DFT-HSE06 gives hexagonal Zr2N2Se (P63/mmc) (-1% biaxial strain parallel to (0001)) a computed VBM–CBM gap of 1.1 eV.

HISS predicts that Ba2AlGa3Te8 (P-42m) has a computed VBM–CBM gap of 1.8 eV.

DFT (LDA) predicts that tetragonal Ni4Al intermetallic (I4/m) has a computed VBM–CBM gap of 0.0 eV.

sX-LDA gives tetragonal Sr2Zn2OSe2F2 (I4/mmm) a computed VBM–CBM gap of 3.2 eV.

DD-RSH-CAM predicts that orthorhombic calcium mercury fluoride (Ca2HgF6) (Immm) (-2.4% biaxial strain parallel to (001)) has a computed VBM–CBM gap of 8.5 eV.

DFT-HSE06 gives hexagonal ZrRuZn intermetallic (P-62m) a computed VBM–CBM gap of 0.0 eV.

DFT-HSE06 gives trigonal WPtS3Se (P3m1) a computed VBM–CBM gap of 0.0 eV.

DFT-HSE06 predicts that hexagonal Al3PAs2 (P63mc) (-2% uniaxial strain parallel to [1-100]) has a computed VBM–CBM gap of 2.1 eV.

DFT-r2SCAN predicts that monoclinic calcium aluminum oxide (Ca6Al2O) (C2/m) has a computed VBM–CBM gap of 0.0 eV.

DD-r2SCANH gives tetragonal lithium indium aluminum selenide (Li3InAl2Se6) (I-4) a computed VBM–CBM gap of 4.1 eV.

DFT-HSE06 predicts that tetragonal LaRuSn intermetallic (P4/nmm) has a computed VBM–CBM gap of 0.0 eV.

GW (G₀W₀@r2SCAN) gives tetragonal barium gallium oxide (Ba3Ga2O6) (I4/mmm) (with the lattice vectors of Sr3Ga2O6) a computed VBM–CBM gap of 2.9 eV.

AM05 gives CaP2 (P21/m) a computed VBM–CBM gap of 0.0 eV.

DFT-HSE06 gives trigonal Cd2ZnS2Te (P3m1) a computed VBM–CBM gap of 0.5 eV.

AM05 gives trigonal Co5IrNi3 intermetallic (P31m) a computed VBM–CBM gap of 0.0 eV.

DFT-HSE06 gives orthorhombic potassium sodium titanium telluride (K2Na2TiTe4) (C222) ((100) biaxial strain, ε∥ = +2%, ε⊥ = 0) a computed VBM–CBM gap of 2.3 eV.

DFT-HSE06 gives Rh4Sn3Pb5 (P-43m) (+2.4% uniaxial strain along [110], other dimensions held) a computed VBM–CBM gap of 0.0 eV.

r2SCAN-L predicts that Ta2Hf2Ru (I4/mmm) has a computed VBM–CBM gap of 0.0 eV.

DFT-HSE06 predicts that orthorhombic scandium titanium boride (ScTiB4) (Immm) has a computed VBM–CBM gap of 0.0 eV.

DFT-HSE06 gives monoclinic ScSbO4 (P21/c) a computed VBM–CBM gap of 4.1 eV.

MN15-L predicts that tetragonal CsRbInGaO4 (I-4) (pressure: 9 GPa) has a computed VBM–CBM gap of 3.3 eV.

HISS gives hexagonal Ti2In intermetallic (P63/mmc) a computed VBM–CBM gap of 0.0 eV.

DFT-HSE06 predicts that tetragonal NiCuIn4 intermetallic (I422) has a computed VBM–CBM gap of 0.0 eV.

TPSS predicts that tetragonal ZrIn2Ga intermetallic (I4/mmm) (pressure: 1.5 GPa) has a computed VBM–CBM gap of 0.0 eV.